Computed values

Within r2SCAN + T-matrix and Boltzmann transport, a Fe substitutional on Ga ($\mathrm{Fe_{Ga}}$) in beta-gallium oxide [C2/m] (octahedral Ga site, charge state +1, 2 unpaired electrons, no free-carrier scattering, 1×10²⁰ cm⁻³) (remark: this method missed its lab check on dopants that give free carriers; the defect's scattering is probably a little low; leaves out scattering by the defect's spin or reorientation; the change in the bonds probably reaches beyond the atoms calculated; the longest shear waves are probably too slow) is found to have an average rate of phonon scattering by defects at 1 THz of 0.080 ns⁻¹.
A Ni substitutional on Ga ($\mathrm{Ni_{Ga}}$) in GaN (gallium nitride) (1 × 10^20 defects per cm^3, each with charge -1 and 2 unpaired electrons, no phonon scattering by free carriers) was studied in r2SCAN + T-matrix and Boltzmann transport (remark: this method missed its lab check on dopants that give free carriers; the defect's scattering is probably a little low; leaves out scattering by the defect's spin or reorientation), where its average rate of phonon scattering by defects at 1 THz equals 0.19 ns⁻¹, its average rate of phonon scattering by defects at 1.5 THz equals 1.0 ns⁻¹, its average rate of phonon scattering by defects at 2 THz equals 4.0 ns⁻¹, its average rate of phonon scattering by defects at 3 THz equals 35 ns⁻¹, its average rate of phonon scattering by defects at 4 THz equals 51 ns⁻¹ and its average rate of phonon scattering by defects at 6 THz equals 31 ns⁻¹.
An Ir substitutional on In ($\mathrm{Ir_{In}}$) in ZnInGaO$_4$ (indium gallium zinc oxide) [R3m] (ordered structure, neutral charge state, defect concentration 1×10²⁰ cm⁻³) was studied in PBEsol (partly with r2SCAN force constants) + T-matrix and Boltzmann transport (remark: the same calculation in r2SCAN missed its lab check; the real, disordered material conducts heat much less well), where its average rate of phonon scattering by defects at 0.5 THz equals 0.014 ns⁻¹, its average rate of phonon scattering by defects at 1 THz equals 0.19 ns⁻¹, its average rate of phonon scattering by defects at 1.5 THz equals 0.75 ns⁻¹, its average rate of phonon scattering by defects at 2 THz equals 1.9 ns⁻¹, its average rate of phonon scattering by defects at 3 THz equals 19 ns⁻¹ and its average rate of phonon scattering by defects at 4 THz equals 25 ns⁻¹.
Within r2SCAN + T-matrix and Boltzmann transport, Ir on Si's site in diamond cubic Si [Fd-3m] (charge -1, no free-carrier scattering, 1e20 defects/cm³) (remark: this method missed its lab check on dopants that give free carriers; rough, as its electronic state depends on the k-points) is found to have an average rate of phonon scattering by defects at 1 THz of 12 ns⁻¹, an average rate of phonon scattering by defects at 1.5 THz of 1100 ns⁻¹, an average rate of phonon scattering by defects at 2 THz of 150 ns⁻¹, an average rate of phonon scattering by defects at 3 THz of 280 ns⁻¹, an average rate of phonon scattering by defects at 4 THz of 140 ns⁻¹ and an average rate of phonon scattering by defects at 6 THz of 120 ns⁻¹.
Within PBEsol (partly with r2SCAN force constants) + T-matrix and Boltzmann transport, an Au substitutional on Zn ($\mathrm{Au_{Zn}}$) in ZnO (zinc oxide) (1E20 defects/cm3 of charge +1, Au relaxes away from the ideal site, phonon scattering by carriers not included) (remark: the same calculation in r2SCAN missed its lab check on dopants that give free carriers; the defect's scattering is probably a little low; sensitive to a small gap between the defect's levels) is found to have an average rate of phonon scattering by defects at 1.5 THz of 21 ns⁻¹, an average rate of phonon scattering by defects at 2 THz of 120 ns⁻¹, an average rate of phonon scattering by defects at 3 THz of 52 ns⁻¹ and an average rate of phonon scattering by defects at 4 THz of 51 ns⁻¹.